First-principles data

- tetragonal intermetallic MnFeCo4Ga2 (space group P4/mmm): PBEsol shear modulus (Hill average) 95.18 GPa, Young's modulus (Hill average) 249.4 GPa, elastic constant C11 390.1 GPa, elastic constant C12 78.54 GPa, elastic constant C13 187.7 GPa, elastic constant C33 280.3 GPa
- rhombohedral vanadium chromium germanide (V3Cr3Ge2) (space group R32): PET-OMat-S (machine-learned potential) shear modulus (Hill average) 106.9 GPa, Young's modulus (Hill average) 272.8 GPa, elastic constant C11 344.7 GPa, elastic constant C12 132.1 GPa, elastic constant C13 130.4 GPa, elastic constant C33 348.2 GPa
- TiMoCo3Ga3 (space group P-4m2): PET-OMat-S (machine-learned potential) shear modulus (Hill average) 29.51 GPa, Young's modulus (Hill average) 83.48 GPa, elastic constant C11 191.0 GPa, elastic constant C12 187.6 GPa, elastic constant C13 129.9 GPa, elastic constant C33 197.7 GPa
- orthorhombic vanadium monoselenide (VSe) (space group Cmcm): r2SCAN shear modulus (Hill average) 51.71 GPa, Young's modulus (Hill average) 129.0 GPa, largest spin moment on one atom 2.481 μB, Poisson's ratio (Hill average) 0.248, longitudinal speed of sound in a polycrystal 5.137 km/s, transverse speed of sound in a polycrystal 2.975 km/s
- monoclinic LaSc3As4Se4 (space group Pm): MACE-MPA-0 (machine-learned potential) shear modulus (Hill average) 33.19 GPa, Young's modulus (Hill average) 85.52 GPa, Poisson's ratio (Hill average) 0.288, longitudinal speed of sound in a polycrystal 4.430 km/s, transverse speed of sound in a polycrystal 2.416 km/s, elastic Debye temperature 287.9 K
- monoclinic intermetallic NiAgAl3 (space group Cm): PET-OMat-S (machine-learned potential) shear modulus (Hill average) 34.57 GPa, Young's modulus (Hill average) 92.78 GPa, Poisson's ratio (Hill average) 0.342, longitudinal speed of sound in a polycrystal 5.178 km/s, transverse speed of sound in a polycrystal 2.538 km/s, elastic Debye temperature 341.7 K
- rhombohedral strontium lead antimonide (SrPb2Sb2) (space group R-3m): MACE-MPA-0 (machine-learned potential) shear modulus (Hill average) 8.18 GPa, Young's modulus (Hill average) 21.08 GPa, elastic constant C11 50.63 GPa, elastic constant C12 18.77 GPa, elastic constant C13 14.52 GPa, elastic constant C33 10.97 GPa
- cubic intermetallic MoCd6 (space group Fm-3m): vdW-DF-cx shear modulus (Hill average) 39.53 GPa, Young's modulus (Hill average) 102.7 GPa, elastic constant C11 115.5 GPa, elastic constant C12 70.36 GPa, elastic constant C44 57.52 GPa, Poisson's ratio (Hill average) 0.299